First-principles data

Within r²SCAN, a film of LaRu2 on c-BN(001) is found to have an interface energy of 2.53 J/m².

Within r²SCAN, TiSi on ZnSe(110) is found to have an interface energy of 0.83 J/m².

Cr3Si on Si(001), with segregated La was studied in r²SCAN, where its interface energy equals 1.40 J/m².

Within r²SCAN, a film of CaSn3 on O-terminated diamond(111) is found to have an interface energy of -3.06 J/m².

a film of RhSb on GaN(000-1) was studied in r²SCAN, where its interface energy equals 2.11 J/m².

Within r²SCAN, NiSi on InAlAs2(001) is found to have an interface energy of 1.22 J/m².

Within r²SCAN, Pt2Si on Si(111), with segregated Cl is found to have an interface energy of 0.38 J/m².

Within r²SCAN, a film of Sn on AlN(0001) is found to have an interface energy of 2.01 J/m².

Within r²SCAN, a film of YAu on β-Ga2O3(-201) is found to have an interface energy of -4.68 J/m².

a film of PdSn4 on Si(110) was studied in r²SCAN, where its interface energy equals 0.60 J/m².

Within r²SCAN, Lu5Si3 on Si(001), with segregated Er is found to have an interface energy of 0.64 J/m².

Within r²SCAN, RhO2 on InAlP2(001) is found to have an interface energy of -4.54 J/m².